Computed values

ordered Sn₀.₅Ge₀.₅Se₂ (space group C2/c, monoclinic) | r2SCAN+D3(BJ) | mean atomic volume: 25 A^3/atom
SnGe₆SeS₄Te₂ (space group Imm2, orthorhombic) | DFT (r2SCAN) | calculated Eg: 0.0 eV
Nb₂Sn₃ (space group Cmce, orthorhombic), (010) facet, thickness t = 10.1 Å | DFT-PBEsol | calculated Eg: 0.0 eV
Ti₂Ru₃Sb₂ (space group R3m, rhombohedral), (11-20) facet, thickness t = 4.4 Å | hybrid DFT (HSE06) | ionization potential (IP): 4.5 eV
Bi4Sb2Se4Te5 (space group P1), Si substituting for Sb (next to 4 Se and 2 Te), 1 in 4 | r2SCAN+D3(BJ) | unit-cell parameter a: 4.222 Å | unit cell dimension b: 10.50 Å | c: 11.14 Å | doped-site bond distance d_avg, averaged over the 6 nearest neighbours: 2.827 Å | atomic volume change ΔΩ/Ω0: -1.751 %
HfNi₂Si₂ (space group I4/mmm, tetragonal), indium incorporated on the silicon sublattice (In_{Si}), 1 of 10 replaced | hybrid DFT (HSE06) | mean density of states in a window of roughly ±0.4 eV centred on EF: 0.385 states/eV per atom
Pd₂GeO₆, neutral oxygen-site vacancy (V_{O}) (next to 1 Ge and 2 Pd) in a sheet, 27-atom simulation cell | hybrid DFT (HSE06) (remark: doubtful) | conduction band minimum below the vacuum level: 6.4 eV
Hf₂B₃ (space group Cmcm, orthorhombic) | DFT (r2SCAN) | formation energy per atom: -1.0 eV/atom
RhPtGe2 (space group Pmn21), Ru substituting for Rh, 1 in 8 | DFT (r2SCAN) | substitution energy E_sub: 0.7 eV
Pt2Pd7 (space group P-31m) | DFT-PBEsol | mean density of states in a window of roughly ±0.4 eV centred on EF: 1.666 states/eV per atom
PtAu₄ (space group I4/m, tetragonal), neutral gold-site vacancy (V_{Au}), platinum-rich, 30 atoms/cell | SevenNet-l3i5 (machine-learned potential) | ΔEf: 0.7 eV
La8AsSe4S3 (space group R-3m), neutral S vacancy, 32-atom cell | DFT-PBEsol | mean density of states in a window of roughly ±0.4 eV centred on EF: 0.584 states/eV per atom